Calculated properties

In the lab, MnAu2 (tetragonal, I4/mmm) at ambient pressure shows an ordered moment of 3.04 μB (for Mn, 290 K). According to DFT-r2SCAN, MnAu2 (I4/mmm) (at 5 GPa) has an average DOS within approximately ±0.2 eV of the Fermi level of 0.283 states/eV per atom, a mean Fermi speed of 9.263 10⁵ m/s, a spin polarization ratio near the Fermi energy of -4.01 % and a highest spin moment of any atom of 3.979 μ_B. At the DFT (LDA) level, Ga3Ge (Pm-3m) (remark: doubtful) shows an average DOS within approximately ±0.2 eV of the Fermi level of 0.345 states/eV per atom and a mean Fermi speed of 11.85 10⁵ m/s. At the DFT-PBEsol level, Ti2TaW3 (P3m1) (-0.8% (0001) biaxial strain) shows an average DOS within approximately ±0.2 eV of the Fermi level of 1.061 states/eV per atom, an E_strained − E_unstrained of 2.587 meV/atom and an average in-plane stress (tensile positive) of -2.824 GPa. According to DFT (LDA), SbBPAs (R3m) has an average DOS within approximately ±0.2 eV of the Fermi level of 0.235 states/eV per atom and a mean Fermi speed of 12.50 10⁵ m/s. According to optB88-vdW, Fe2Ni5 (Immm) has an average DOS within approximately ±0.2 eV of the Fermi level of 1.057 states/eV per atom, a spin polarization ratio near the Fermi energy of -69.44 % and a highest spin moment of any atom of 2.642 μ_B. According to SCAN, VTiCN (R3m) has an average DOS within approximately ±0.2 eV of the Fermi level of 0.395 states/eV per atom and a mean Fermi speed of 4.537 10⁵ m/s. At the revTPSS level, HfTiSi2 (Pmc21) (uniaxial [010] strain of -3%, laterally clamped) shows an average DOS within approximately ±0.2 eV of the Fermi level of 0.243 states/eV per atom. According to DFT-r2SCAN, CSi7 (P3m1) has an average DOS within approximately ±0.2 eV of the Fermi level of 0.072 states/eV per atom. According to DFT-PBE, Hf2Au (I4/mmm) (+4.5% biaxial strain in the (001) plane) has an average DOS within approximately ±0.2 eV of the Fermi level of 0.625 states/eV per atom, a mean Fermi speed of 3.462 10⁵ m/s, an E_strained − E_unstrained of 34.86 meV/atom and an average in-plane stress (tensile positive) of 5.588 GPa. At the DFT-PBEsol level, SrCaCu2O4 (P4/mmm) ((110) in-plane biaxial strain of -3%, no out-of-plane cell relaxation) shows an average DOS within approximately ±0.2 eV of the Fermi level of 0.172 states/eV per atom and an average in-plane stress (tensile positive) of -10.28 GPa. At the DFT (LDA) level, IrCoNiSi6 (I4mm) (under an applied pressure of 12 GPa) shows an average DOS within approximately ±0.2 eV of the Fermi level of 0.261 states/eV per atom. At the DFT-PBEsol level, TiHfCN (P4/mmm) (+1.6% uniaxial strain along [001], other dimensions held) shows an average DOS within approximately ±0.2 eV of the Fermi level of 0.309 states/eV per atom, a mean Fermi speed of 6.402 10⁵ m/s, an E_strained − E_unstrained of 5.236 meV/atom and a uniaxial normal stress (compression negative) of 9.216 GPa. At the LAK level, W3Mo2 (C2/m) ((001) in-plane biaxial strain of +1.6%, no out-of-plane cell relaxation) shows an average DOS within approximately ±0.2 eV of the Fermi level of 0.429 states/eV per atom. According to DFT (LDA), Ti3Co3Ge2Si (P-62m) (-0.5% (0001) biaxial strain) (remark: doubtful: the average over energy may be far from the value at the Fermi level itself, and can even change the other way) has an average DOS within approximately ±0.2 eV of the Fermi level of 0.885 states/eV per atom. According to WC, Li2AuGa (F-43m) has an average DOS within approximately ±0.2 eV of the Fermi level of 0.292 states/eV per atom and a mean Fermi speed of 10.43 10⁵ m/s. According to DFT-PBEsol, Fe2Co3Ni3 (P-4m2) has an average DOS within approximately ±0.2 eV of the Fermi level of 0.757 states/eV per atom, a spin polarization ratio near the Fermi energy of -54.55 % and a highest spin moment of any atom of 2.681 μ_B.